DFT (PBEsol) predicts that Zn4SSeTe2 in I-42m has a C33 of 81.46 GPa, a C44 of 35.78 GPa, a Poisson's ratio (Hill) of 0.303, a speed of sound (longitudinal, polycrystalline) of 4.210 km s⁻¹, a transverse wave speed cT in a polycrystalline solid of 2.240 km s⁻¹ and a θD from the mean sound velocity of 257.5 K.
r2SCAN+SOC gives GaAl2P2Sb in Cm an E_form of -0.48 eV atom⁻¹.
DFT (PBEsol) gives ZrSn3O8 in Immm an average volume per atom of 12.4 Å^3/atom.
DFT (PBEsol) gives RbHgBr3 (110) in C2/m (8.3 Å slab) an electron affinity (EA) of 4.06 eV.
HSE06 hybrid DFT predicts that Mg6RhAg in I4/mmm has a D(E) averaged from about 0.4 eV below to about 0.4 eV above EF of 0.292 states/eV per atom.
HSE06 hybrid DFT predicts that Zr3Cr2N5 (100) in C2/m (4.4 Å slab) has a total magnetic moment per atom of 0.69 μB per atom.
HSE06+D3(BJ) gives Sb4As2Te3Se in Cm (remark: doubtful: it includes the strain energy of another functional's geometry) an enthalpy of mixing ΔH_mix from the C2/m end members Sb2AsTe2 and Sb2AsSe2 of 8.564 meV atom⁻¹.
SOGGA gives YScIn2N4 in P21/m a CBM effective mass of 0.15 m_e.
r2SCAN meta-GGA predicts that a Sb dopant on a Te site (site 3 of 3) in Cd4ZnSe2Te3 in C2 (1 in every 9 substituted) (remark: doubtful: the moment doesn't fit the electron count, so bands are partly filled on this k-mesh) has a net magnetic moment of the simulation cell (spin only) of 0.751 μ_B and a highest spin magnetic moment among all atomic sites of 0.171 μ_B.
DFT-LDA gives a N dopant on an O site (1-fold site) in Sn3PO4F3 in P1 (1 in every 12 substituted) (remark: doubtful: it includes the strain energy of another functional's geometry) a ΔE_sub of 3.99 eV.
PET-OMat-S (machine-learned potential) predicts that Ti3TaMo8 in Immm has a VRH shear modulus G of 70.48 GPa, an aggregate Young's modulus Y (VRH) of 189.5 GPa, a Poisson's ratio (Hill) of 0.344, a speed of sound (longitudinal, polycrystalline) of 5.603 km s⁻¹, a transverse wave speed cT in a polycrystalline solid of 2.731 km s⁻¹ and a θD from the mean sound velocity of 362.6 K.
HSE06 hybrid DFT gives a neutral Si-on-Co antisite (next to 4 Co, 4 Ir and 5 Si) in IrCo3Si2 in Pmc21 (cell size N_atoms = 24) a D(E) averaged from about 0.4 eV below to about 0.4 eV above EF of 0.163 states/eV per atom, a spin polarization around the Fermi energy of 40.40 %, a net magnetic moment of the simulation cell (spin only) of 9.002 μ_B and a highest spin magnetic moment among all atomic sites of 1.864 μ_B.